First-principles data

Formula & Case & Method & Largest chlorine–molybdenum–nitrogen bond angle [°] & Minimum Cl-Mo-O angle [°] & Largest chlorine–molybdenum–oxygen bond angle [°] & Nitrogen–molybdenum–oxygen angle [°] & θ(O–Mo–O) [°] \\
\hline
gaseous MoO2Cl2(NMe3)⁻ & doublet, anion of: dichlorodioxo(trimethylamine)molybdenum & ωB97X-D3(BJ) & 177 & 98 & 118 & 83 & 121 \\
gaseous MoO2Cl2(py)⁻ & doublet, anion of: dichlorodioxo(pyridine)molybdenum & ωB97X-D3(BJ) & 175 & 98 & 117 & 84 & 123 \\